Computed values

Ca2MgCu2 [P-3m1, no. 164], Pb_Mg defect, substitution level 1/6 | LDA (remark: doubtful: it includes the strain energy of another functional's geometry) | substitution energy -0.27 eV
TaNbMoP3 [Amm2, no. 38], Hf_Nb defect, substitution level 1/5 | r2SCAN+rVV10 | substitution energy -0.31 eV
Cu2ZnAlSe4 [I-42m, no. 121], Cd_Al defect, substitution level 1/4 | PET-MAD-S 1.6 (machine-learned potential) | substitution energy 1.79 eV
Sc2Ni2O7 [Fd-3m], Co substituting for Ni, 1 in 8 | r2SCAN+rVV10 | substitution energy -0.42 eV
Pt5AgSi [P4/mmm], As substituting for Si, 1 in 4 | optB86b-vdW (remark: doubtful: it includes the strain energy of another functional's geometry) | substitution energy 1.49 eV
CuAuO2 [P63/mmc, no. 194], N_O defect, substitution level 1/16 | BEEF-vdW (remark: doubtful: it includes the strain energy of another functional's geometry) | substitution energy 2.84 eV
Na2MgAlF7 [Imma, no. 74], O_F defect (next to 1 Al), substitution level 1/28 | HSE06 | substitution energy 4.05 eV
ruthenium diboride [Pmmn, no. 59], Li_Ru defect, substitution level 1/8 | HSE06 | substitution energy 2.76 eV
Hf5Te4 [I4/m, no. 87], Sn_Hf defect (13-fold site), substitution level 1/15 | PBEsol | substitution energy 1.93 eV
La3SbO3 [P-1, no. 2], Si_Sb defect, substitution level 1/4 | r2SCAN+D3(BJ) (remark: doubtful) | substitution energy 2.19 eV
In2Ga4As3Sb3 [P31m, no. 157], S_As defect, substitution level 1/9 | PET-OMat-S (machine-learned potential) | substitution energy -0.25 eV
La3Te2S [P-3m1, no. 164], Br_Te defect, substitution level 1/8 | PBEsol | substitution energy 0.17 eV
TaSn3S7Se [P3m1], Nb substituting for Ta, 1 in 4 | HSE06+D3(BJ) (remark: doubtful: it includes the strain energy of another functional's geometry) | substitution energy 0.06 eV
C11b Cr2Al [I4/mmm, no. 139], Hf_Cr defect, substitution level 1/18 | PET-OMat-S (machine-learned potential) | substitution energy 1.13 eV
LaAt3, Br substituting for At (2-fold site) in a sheet, 1 in 24 | HSE06 (remark: doubtful: it includes the strain energy of another functional's geometry) | substitution energy -0.50 eV
Y2O2BrI [P4mm, no. 99], Se_Br defect, substitution level 1/4 | r2SCAN+rVV10 | substitution energy 2.59 eV
Hf6PtSe2 [P31m], P substituting for Se, 1 in 12 | PBEsol | substitution energy -0.91 eV
NbRh [P4/mmm, no. 123], Pb_Nb defect, substitution level 1/16 | HSE06 (remark: doubtful: it includes the strain energy of another functional's geometry) | substitution energy 0.70 eV
B5N3P2 [Imm2], C substituting for N (site 2 of 2), 1 in 21 | HSE06 (remark: doubtful: the cell isn't fully relaxed) | substitution energy 1.32 eV
MoRu2Ni [P4/mmm], Au substituting for Ru, 1 in 16 | r2SCAN+rVV10 | substitution energy 0.82 eV
Fr2VOF5 [I4mm, no. 107], N_O defect, substitution level 1/4 | PBEsol | substitution energy 5.56 eV
hexagonal palladium monotelluride, P_Pd defect, substitution level 1/16 | SG4 (remark: doubtful: it includes the strain energy of another functional's geometry) | substitution energy 1.66 eV
Ba3LaTa2O9 [P-3m1, no. 164], Ti_Ta defect, substitution level 1/6 | HSE06 | substitution energy -1.83 eV
W2STe3 [Pmn21], P substituting for S, 1 in 4 | SCAN (remark: doubtful: it includes the strain energy of another functional's geometry) | substitution energy 1.40 eV